r2SCAN+rVV10 predicts that a t-HfO2 (101) slab in vacuum (P42/nmc, 6 cation layers) (indexed on a 3.6 × 3.6 × 5.2 Å cell, with 2 H2O taken up on each face per 45 Å² cell) (remark: not checked against measurements) has a surface stress f along the 7.13 Å cell axis (f > 0 for tension) of -0.41 N/m, a surface stress f⊥ (perpendicular to the 7.13 Å cell edge, positive for tension) of -0.85 N/m and an unsigned shear surface stress along the cell's 7.13 Å side of 0.93 N/m.